Mg2SiO4 (space group P-3m1), +2% uniaxial strain along [0001], other dimensions held | PBEsol | hole mass (harmonic mean over directions): 3.212 m_e | energy relative to the unstrained cell: 4.345 meV/atom | uniaxial stress, positive in tension: 6.590 GPa
Mo2ReS8Ti (space group P3m1, no. 156) | PBE+D3(BJ) | density: 5.425 g/cm³ | mean distance to the nearest neighbour: 2.400 Å | lattice constant a: 3.195 Å | lattice constant c: 23.63 Å | mean distance from the Ti site to its 6 nearest neighbours: 2.398 Å